AgNi2TeO6 in P1, No. 1; r²SCAN+U; mean atomic volume: 11 Å³/atom
Ni2IO6 in Pnnm, No. 58; r²SCAN+U, Reuss's bound at 300 K; Reuss bound on the bulk modulus at room temperature calculated with r²SCAN+U: 101.2 GPa
CaRhAs2 in Cmcm, No. 63; r²SCAN+rVV10, from the Fermi surface; average plasma frequency: 3.97 eV
VMo7 in P4/mmm, No. 123; phonons alone in PBEsol, at 300 K; electron mean free path λ (300 K): 13.1 nm